DFT results

According to r2SCAN, intermetallic Ca₂MgCu₃Sn₄ (P4̄m2, #115) has a mean interband ε″ (800–2500 nm) of 22.

According to r²SCAN+rVV10, Bi₂La₆Sb₃Se (C2/m, #12) has a centre of gravity of the occupied Bi 6p states with respect to the Fermi energy of -2.07 eV, a Sb 5s orbital occupancy per atom of 1.5, a centre of gravity of the occupied Sb 5s states with respect to the Fermi energy of -9.03 eV, a Sb 5p orbital occupancy per atom of 3.7, a centre of gravity of the occupied Sb 5p states with respect to the Fermi energy of -2.23 eV and a Se 4p orbital occupancy per atom of 4.6.

At the r2SCAN level, TiNbSnB (titanium niobium tin boride) (P6̄m2, #187) shows a DOS at the Fermi level of 0.35 per eV per atom.

At the r2SCAN level, Y4InAl3 (P4/mmm) shows an interband part of Im ε(ω) at a photon energy of 3 eV of 15 and an interband part of Im ε(ω) at a photon energy of 5 eV of 4.3.

According to r2SCAN, HfRhAs (hafnium rhodium arsenide) (Pnma, #62) has an unscreened plasma frequency of 0.80 eV, a root-mean-square Fermi velocity of 2.83 ×10⁵ m/s, a resistivity–mean free path product (ρλ) of 241 ×10⁻¹⁶ Ω m², a lowest free-carrier plasma energy of 0.77 eV, a maximum plasma frequency of 0.84 eV and a ρλ product along the best axis of 223 ×10⁻¹⁶ Ω m².

At the r²SCAN shifted to the HSE06 gap level, Li₂PtF₆ (lithium hexafluoroplatinate(IV)) (P4₂/mnm, #136) shows a direct optical absorption onset E_onset at 1 μm⁻¹ of 5.01 eV, a theoretical E_onset − E_g of 0.21 eV, a direct optical absorption onset E_onset at 10 μm⁻¹ of 5.27 eV, a direct absorption coefficient at 589 nm of 0.00 per μm and an ideal PCE at 0.5 μm absorber thickness (direct transitions only) of 0.0 %.

According to r2SCAN, intermetallic Ti₅TaSn₂ (I4/mmm, #139) has a real part of the dielectric function at 633 nm of 8.0 and an imaginary part of the relative permittivity at 633 nm of 21.

According to r²SCAN shifted to the HSE06 gap, BiAuO₃ (bismuth gold oxide) (Pbcm, #57) has a theoretical E_onset − E_g of 0.38 eV, a direct optical absorption onset E_onset at 10 μm⁻¹ of 3.12 eV, a direct absorption coefficient at 589 nm of 0.00 per μm and an ideal PCE at 0.5 μm absorber thickness (direct transitions only) of 12.7 %.

At the r²SCAN+rVV10 level, KLiPaSe₃ (potassium lithium protactinium selenide) (Cmcm, #63) shows an electron DOS mass m_de of 9.5 mₑ, a CB effective density of states at 300 K of 7.3e+20 per cm³, an energy distance to the next-lowest conduction band with the same spin orientation of 0.00 eV, a valence band DOS mass of 27 mₑ, a hole effective density of states (Nv) at 300 K of 3.6e+21 per cm³ and a valence-band separation E_v1 − E_v2 within the VBM spin channel of 0.00 eV.

At the r2SCAN level, C14 Co₃W₂Si shows a mean net atomic charge of W from Bader analysis of 0.60 e, a mean net atomic charge of Co from Bader analysis of -0.45 e and a mean net atomic charge of Si from Bader analysis of 0.15 e.

At the HSE06 level, FeGa2F9 (P-3m1) shows a max abs(m) in Fe atomic spheres of 4.15 μ_B.

According to r2SCAN, TiNb₃N₄ (titanium niobium nitride) (Pm3̄m, #221) has a volume-normalized absorption cross section of a small nanosphere in water (400–700 nm) of 31 μm²/μm³ and a volume-normalized absorption cross section of a small nanosphere in water (700–1350 nm) of 0.83 μm²/μm³.